hydroxylated m-ZrO$_{2}$($\bar{1}$11) (4.5 bridging OH/nm²) after adsorption of 1.5 HF/nm² (1.33 nm² surface cell) was studied in r²SCAN+rVV10 (remark: a rebuilt layer, which a real surface needn't reach; from a provisional projection), where its mean ICOHP of the intact O–Zr back bonds before modification, for surface O bonded to 1 H of the added atoms equals -2.55 eV and its post-modification mean ICOHP of surviving back bonds to Zr at surface O bonded to 1 added H equals -2.82 eV.